crystal, space group, system, method, result, measured
cubic CsMnCl₃, -, "Sr replacing Mn, substitution level 1/8", r²SCAN, cell length a 5.173 angstrom; avg. dopant–NN distance (6 neighbors) 2.775 angstrom; ΔV/V (per-atom volumes) 4.595 %, -
Ti2NiB2, P4/mbm, "Al substituting for Ni, 1 in 8", r²SCAN, cell length a 5.543 angstrom; unit-cell parameter c 3.402 angstrom; avg. dopant–NN distance (4 neighbors) 2.301 angstrom; ΔV/V (per-atom volumes) 1.032 %, -
orthorhombic GeSiC₃, #44, -, r²SCAN, cell length a 2.802 angstrom; unit cell dimension b 16.17 angstrom; unit-cell parameter c 4.395 angstrom; theoretical density 4.561 g cm⁻³; average nearest-neighbor distance 1.737 angstrom; average distance between Si and its 4 nearest neighbours 1.869 angstrom, -
monoclinic BaYF₅, #15, "Cd replacing Y, substitution level 1/4", GGA-PBEsol, cell length a 4.419 angstrom; unit cell dimension b 16.03 angstrom; unit-cell parameter c 5.814 angstrom; avg. dopant–NN distance (8 neighbors) 2.322 angstrom; ΔV/V (per-atom volumes) 0.060 %, -
monoclinic Pt₂SnSb₃, #6, "Pb replacing Sb (site 3 of 3), 8.33% Pb substitution", r²SCAN, cell length a 5.416 angstrom; unit cell dimension b 3.966 angstrom; unit-cell parameter c 6.650 angstrom; avg. dopant–NN distance (4 neighbors) 2.813 angstrom; ΔV/V (per-atom volumes) 0.593 %, -
hexagonal CoAg, #187, -, GGA-PBEsol, cell length a 2.693 angstrom; unit-cell parameter c 13.07 angstrom, -
monoclinic ordered GeSb₂S₀.₅Te₃.₅, #6, -, r2SCAN+rVV10, cell length a 7.261 angstrom; unit cell dimension b 4.197 angstrom; unit-cell parameter c 14.06 angstrom; theoretical density 6.130 g cm⁻³; average nearest-neighbor distance 2.877 angstrom; β angle of the conventional unit cell 100.1 °, -
CmAs, -, "slab model of the (001) surface, slab thickness of about 12 Å", GGA-PBEsol, cell length a 4.115 angstrom; average nearest-neighbor distance 2.879 angstrom; geometric thickness (center to center of the outermost atoms) 8.844 angstrom, -
monoclinic ZrO₂, -, "W replacing Zr, substitution level 1/8", HSE06, cell length a 5.138 angstrom; unit cell dimension b 5.177 angstrom; unit-cell parameter c 5.300 angstrom; avg. dopant–NN distance (7 neighbors) 2.106 angstrom; ΔV/V (per-atom volumes) -1.211 %, -
tetragonal FePd₆In, #123, "Zn replacing In, substitution level 1/4", GGA-PBEsol, cell length a 3.887 angstrom; unit-cell parameter c 7.743 angstrom; avg. dopant–NN distance (12 neighbors) 2.754 angstrom; ΔV/V (per-atom volumes) -1.196 %, -
rock-salt MgSe, -, -, r²SCAN, cell length a 5.473 angstrom, a = 5.451 Å (NaCl type)
tetragonal InBi, #129, "Se replacing In, substitution level 1/16", GGA-PBEsol, cell length a 4.929 angstrom; unit-cell parameter c 4.795 angstrom; avg. dopant–NN distance (12 neighbors) 3.457 angstrom; ΔV/V (per-atom volumes) -0.512 %, -